Computed values

| Formula | Space group | Theory | Average DOS within approximately ±0.2 eV of the Fermi level [states/eV per atom] | G_Hill [GPa] | VRH Young's modulus [GPa] | C11 [GPa] | C12 [GPa] | C44 [GPa] |
|---|---|---|---|---|---|---|---|---|
| Zn₆Ru | Fm-3m | PBEsol | 0.409 | 56.42 | 146.8 | 165.4 | 101.5 | 82.50 |